When a neutral hydrogen interstitial defect (H_i) in M'-type yttrium tantalate (24-atom supercell) is calculated with PBE, the largest displacement magnitude among host-lattice atoms is 0.238 Å.
When the (111) surface of Au [Im-3m] (16.2 Å film) is calculated with PBE, the density of states within about 0.2 eV of the Fermi energy is 0.272 states/eV per atom.